Q: What does r2SCAN meta-GGA give for TaW$_{3}$S$_{8}$ [Pmm2] (biaxially strained by +2% in the (010) plane)?
A: The density of states within about 0.4 eV of the Fermi level is 0.193 states/eV per atom.

Q: What does PBE0 give for CdMn$_{3}$Se$_{4}$ [P3m1] (biaxially strained by +2.4% in the (0001) plane)?
A: The magnetic moment is 1.88 μB per atom.